Simulation summary

Within r2SCAN+rVV10, the reaction Si-O + HF → Si-F + H-O of one molecule with one Si-O bond in Y2Si2O7 with an amorphous structure (at one 1.58 Å bond of the attacked SiO4 unit, selected for low transition-state energy, the leaving O bound to 1 Si and 2 Y at 99° and 158° from the bond) (remark: a learned potential made the glass) is found to have a calculated band gap E_g at Γ of the pristine host (no molecule present) of 4.62 eV.
A Sr-for-Ga substitution in monoclinic Al7GaN8 (Cm, No. 8) (chemically ordered alloy) was studied in DD-RSH-CAM (remark: a lower state may be missing; a further charge may be stable; this method missed its lab check), where its maximum stable charge state equals 2 e and its q_min (lowest stable charge state) equals -1 e.
a Si dangling bond (backed by three Si) with added NH2 near the interface of SiO2 on Si0.75Ge0.25(001) strained to Si (at a depth of 0.8 Å in the Si0.75Ge0.25 from interface 2) was studied in HSE06 hybrid DFT (remark: one site in one model; shallow levels aren't counted; a lower structure may be missing; its depth differs with its charge), where its equilibrium defect charge state across the full band gap of Si0.75Ge0.25 equals 0.00 e.
An O atom (bonded to 2 In and 1 Zn; 3.03 Å from the defect) at an O vacancy (charge +2; the missing O was bonded to 2 In, 1 Ga and 1 Zn; nearest metals In at 2.3 Å, In at 2.5 Å, Ga at 2.5 Å, Zn at 2.5 Å and In at 3.3 Å) in a-In–Ga–Zn–O with cation ratio In:Ga:Zn = 1:2:1 was studied in LAK on r2SCAN geometries (remark: such values missed their lab check; a learned potential made the glass), where its C_Q (e²qQ/h) of ¹⁷O equals 4.75 MHz.
A Ga-for-Zr substitution paired with a Ga-for-Zr substitution in baddeleyite (zirconia) (charge -2, atom: O with 1 Ga at 1.96 Å and 2 Zr at 2.14 to 2.17 Å, 2.0 Å from the defect) was studied in HSE06 ΔSCF on r2SCAN geometries (remark: such values missed their lab check), where its ΔE_B(O 1s) relative to the same site in the perfect lattice equals -0.87 eV and its O 1s XPS chemical shift vs. the mean of all oxygen sites in the defect-free crystal equals -0.62 eV.
The reaction NH2* → NH* + H* (decomposition of an adsorbed fragment; the group's H moves to a surface N atom that is three or more bonds from its site, and its N atom bonds to a surface In atom that is two bonds from its site) at two bonded surface atoms (In-NH2 and N-H) on otherwise clean InN(10-10) surface (surface cell area 1.61 nm²) was studied in rev-vdW-DF2//r2SCAN+rVV10 (remark: not checked against measurements; the surface rearranged as it relaxed), where its reaction energy equals 0.16 eV.
Within r2SCAN-D4/SMD//B3LYP-D4 with 12 explicit outer waters, the complexation of aqueous [Sb(C2H3O2)(OH)2(H2O)] by C2H4O2 to form [Sb(C2H3O2)2(OH)(H2O)] with loss of H2O (ligand, in any protonation state: acetate) (remark: not checked against measurements, and ωB97M-V/SMD's mean absolute error on binding constants is 2.5 log units) is found to have a base-10 logarithm of the equilibrium constant at 25 °C of -0.6.
An O atom (bonded to 4 In; 3.66 Å from the defect) at interstitial H (charge -1; as a hydroxyl; nearest metals In at 2.5 Å, In at 2.5 Å, Ga at 2.5 Å, Ga at 2.6 Å and In at 2.6 Å) in amorphous In-Ga-O with In:Ga = 1:2 was studied in LAK on r2SCAN geometries (remark: such values missed their lab check; a learned potential made the glass; metals trap two of the electrons, and in HSE06 such forms are almost never as stable as charge +1), where its C_Q (e²qQ/h) of ¹⁷O equals 2.70 MHz.
Within r2SCAN meta-GGA, Cl at the bcc W Σ9 (114)[1-10] symmetric tilt GB (solute concentration at the boundary of 1 atom/0.85 nm²) (remark: not checked against measurements) is found to have an E_seg^FS (substitutional site in bulk W → most stable site on either fracture surface, negative = bound) of -7.91 eV.
The reaction Br(g) → Br(surface) on initially unpassivated InP(110) with bromine adsorbed to an areal density of 1.4 atoms/nm² (surface unit cell of 1.47 nm²) was studied in RPBE//r2SCAN+rVV10 (remark: r2SCAN+rVV10 missed its lab check on metals), where its average ΔE of reaction over the coverage range from zero to the present coverage equals -2.15 eV.
Co on Ga's site in wurtzite GaN (P63mc) (charge +2) was studied in HSE06 hybrid DFT (remark: from a small supercell, whose images affect the defect strongly), where its cobalt–nitrogen distance for the 4 closest nitrogen neighbors equals 1.80 Å and its Co–N bond-stretching stiffness for each of the 4 N atoms closest to Co equals 10.5 eV/Å².
RuF5* + H* → RuF4* + HF* at the Al-terminated (100) facet of RuAl with 14.9 H per nm² already preadsorbed (1.07 nm² surface supercell) was studied in optB88-vdW//rev-vdW-DF2 (remark: the same calculation in rev-vdW-DF2 missed its lab check on clean surfaces' barriers; the layer rearranges into a higher form than its reference, and a lower one may exist; only an estimate, as no saddle converged), where its activation barrier with respect to the separately adsorbed reactants equals 2.71 eV.
The band of the antisymmetric C-H stretch of CH3 bonded to N (the lower in wavenumber of 2 such; 6 modes per cell) at the reacting site after the step O-Mo(NMe2)3* → O-MoH(NMe2)2* + MeN=CH2 (earlier: Mo(NMe2)4 binds at O-H and loses NMe2 as HNMe2) on α-cristobalite SiO2(101) with 4.9 single silanols per nm² (1.6 nm² cell) was studied in r2SCAN+rVV10 (remark: not checked against measurements; the product may have lower forms), where its per-cell infrared absorption intensity for light polarized normal to the surface equals 33 km/mol.
the reaction of PtF6 with H2O2 to form Pt(OOH)F5 and HF in the gas phase was studied in PBE0-D3(BJ)//ωB97X-D3(BJ) (remark: the same calculation in ωB97M-V missed its lab check on transition metals' reaction enthalpies; a species has a lower, rearranged form; strong spin-orbit coupling is left out), where its enthalpy of reaction at 298 K equals -171.6 kJ/mol.
Within r2SCAN meta-GGA, an O atom (bonded to 1 In and 2 Ga; 2.77 Å from the defect) at an O vacancy (charge 0; the missing O was bonded to 3 In and 1 Ga; nearest metals Ga at 1.6 Å, In at 2.0 Å, In at 2.6 Å, In at 2.6 Å and In at 3.6 Å) in a-In–Ga–Zn–O with cation ratio In:Ga:Zn = 3:2:1 (remark: not checked against measurements; a learned potential made the glass; with the core hole its sign may differ) is found to have an O 1s binding energy shift in the initial-state approximation, relative to the O mean in the pristine film of 0.05 eV and an initial-state oxygen 1s core-electron binding energy minus that of the same atom without the defect of -0.12 eV.
atomic Ni adsorbed on Al-terminated Ni2Al3(10-11) was studied in RPBE//rev-vdW-DF2 (remark: the same calculation in rev-vdW-DF2 missed its lab check; a site beneath the surface is lower), where its formation energy relative to Ni(s) equals -0.20 eV.